[DFT-HSE06] monoclinic HfO2 (P21/c), W on Hf's site next to a vacancy of Hf, net spin 2 μB at charge +2 and 1 μB at charge +1 (remark: the same atoms are lower as another defect; the pair isn't bound at some charges; from an extrapolated curve; such barriers missed their lab check, and real ones can be far lower): classical activation energy for electron capture at charge +2, from the CC diagram = 1.53 eV, Marcus barrier height for electron trapping at the defect with charge +2 = 1.74 eV
[HISS] wurtzite GaN (P63mc), Sc on Ga's site next to interstitial N, net spin 2 μB at charge +1 and 1 μB at charge 0 (remark: from an extrapolated curve; such barriers missed their lab check, and real ones can be far lower): classical activation energy for electron capture at charge +1, from the CC diagram = 0.13 eV
[DFT-r2SCAN] Si, fluorine–oxygen defect pair (Fᵢ–Oᵢ), net spin 1 μB at charge 0 and 0 μB at charge -1, in a metastable form at charge 0 (remark: one charge is never the lowest (negative U); such barriers missed their lab check, and real ones can be far lower): classical activation energy for electron capture at charge 0, from the CC diagram = 0.09 eV
[HISS] beta-Ga₂O₃, zirconium–vacancy defect pair (Zr_{Ga}–V_{Ga}), on the Ga site with 4 O neighbours at a mean 1.84 Å and the Ga site with 6 O neighbours at a mean 2.00 Å, net spin 1 μB at charge -1 and 0 μB at charge -2, in a metastable form at charge -1 and -2 (remark: one charge is never the lowest (negative U); the host also self-traps holes; from an extrapolated curve; such barriers missed their lab check, and real ones can be far lower): classical activation energy for hole capture at charge -2, from the CC diagram = 0.40 eV
[DFT-HSE06] 4H-SiC, aluminum incorporated on the carbon sublattice (Al_{C}), on the quasi-cubic site of C, net spin 2 μB at charge +3 and 1 μB at charge +2 (remark: the spin is unsure; the same atoms are lower as another defect; from an extrapolated curve; such barriers missed their lab check, and real ones can be far lower): classical activation energy for electron capture at charge +3, from the CC diagram = 2.11 eV